aqueous species HfF(OH)4(H2O)2⁻, capped trigonal prismatic, singlet / B3LYP-D4/C-PCM with 12 explicit outer waters / mean bond length from Hf to F: 2.076 Å / mean bond length from Hf to hydroxide: 2.122 Å / mean bond length from Hf to water: 2.349 Å / number of hydrogen bonds donated to the outer waters: 4 / number of hydrogen bonds accepted from the outer waters: 10
amorphous Si3N4 film surface with NH2 and NH site densities of 4.3 and 4.3 nm⁻², respectively, reaction N-H* + Ru(cymene)(chd) → N-Ru(cymene)(chd·H)* (Ru(cymene)(chd) = (1,3-cyclohexadiene)(p-cymene)ruthenium), 1.16 nm² supercell, gas pressure 10 Pa / transition-state theory on rev-vdW-DF2//r2SCAN+rVV10 (remark: this method missed its lab check on sticking probabilities; a lower path may exist; crowded by its periodic images; its edge-sharing tetrahedra may be unusually reactive; one patch of a glass that a learned potential made; the slab has a lower form) / Arrhenius activation energy of the reaction from the adsorbed state (250 °C): 1.47 eV / log10 of the rate constant of the reaction from the adsorbed state in s⁻¹ (250 °C): -0.6 / log10 of the reverse rate constant in s⁻¹ (250 °C): 7.4 / log10 of the forward rate per site in s⁻¹, ignoring the reverse reaction (250 °C): -7.3
gaseous Li(O2CH), name: (formato)lithium / r2SCAN-D4//ωB97X-D3(BJ) (remark: not checked against measurements; an electronic state is unsure) / vertical ionization energy: 10.23 eV
reactant complex of the gas-phase reaction Zr(N(CH3)2)4 + SiH(NH2)3 → ZrH(N(CH3)2)3 + Si(NH2)3(N(CH3)2), singlet; second reactant: a molecular model of a hydride on nitride; surface modeled: silicon nitride / PW6B95-D3(BJ)//ωB97X-D3(BJ) (remark: not checked against measurements) / enthalpy at 298 K relative to the separated reactants: -53.4 kJ/mol
SiHF3* → SiHF2* + F* on C49 TiSi2(021) (Si-terminated, a < c < b setting) / RPBE//rev-vdW-DF2 / activation barrier from the adsorbed reactant: 0.88 eV / energy of the transition state relative to the gas-phase reactant: 0.93 eV
(001)Ge/GeO2 structure (model no. 2), Ge atom (bonded to 3 O at 1.72 to 1.95 Å and 1 Ge at 2.44 Å; 0.0 Å from the defect's centre; 0.2 Å into the amorphous GeO2 from the interface) at a Ge dangling bond (backed by two O and one Ge) (charge +1; 0.2 Å into the amorphous GeO2 from the interface) in a stack / HSE06 (remark: one small model of the interface) / intrinsic-atomic-orbital (IAO) charge of Ge (ground state): 1.19 e
solid Pr(C5HMe4)3 (C5HMe4 has SMILES Cc1c(C)c(C)[cH-]c1C), R-3 phase, molecular solid, 2 formula units in each primitive cell / rev-vdW-DF2 (remark: this method missed its lab check on differences between like compounds; probably too high, as the crystal has no thermal expansion or disorder) / sublimation entropy at 298 K and 1 bar: 239 J/(mol K)
the reaction CO* → C* + O* on Ir(111) / harmonic transition-state theory on rev-vdW-DF2 (remark: this method missed its lab check on barriers) / log10 of the forward rate constant in s⁻¹ (200 °C): -20.5 / log10 of the forward rate constant in s⁻¹ (300 °C): -14.8 / log10 of the forward rate constant in s⁻¹ (400 °C): -10.8 / log10 of the backward rate constant in s⁻¹ (300 °C, per site at unit coverages): -3.0 / log10 of the reaction probability per collision from the gas (300 °C): -12.2
Rh3Pb2S2 [R-3m], r2SCAN structure / HSE06 / product ρλ of resistivity and mean free path (constant mean free path, along a): 22.8 ×10⁻¹⁶ Ω m² / product ρλ of resistivity and mean free path (constant mean free path, along c): 32.3 ×10⁻¹⁶ Ω m² / product ρλ of resistivity and mean free path (constant mean free path, from the conductivity's mean over directions): 25.3 ×10⁻¹⁶ Ω m²
Ta3N5 [Cmcm], W on Ta's site, on the 8f site with 6 N neighbours at a mean 2.09 Å / r²SCAN / distance from the W atom to its nearest neighbour, N (charge 0): 1.85 Å / displacement of the W atom from the lattice site (charge 0): 0.06 Å
gaseous ZnCl2(SMe2) / PBE0-D3(BJ) / Zn-Cl distance (centre to ligand): 2.129 Å / Zn-S distance (centre to ligand): 2.427 Å / intrinsic atomic orbital charge on the central Zn: 1.34 e / Bader charge on the central Zn: 1.08 e
clean IrO2(110) slab, etch step HBr(g) → Br (on 1 Ir) + H (on 1 O) (HBr splitting its H-Br bond, starting over Ir and O), cell area 1.20 nm² / r2SCAN+rVV10 / zero-point correction to the reaction energy (from the separated reactants to the product): 0.20 eV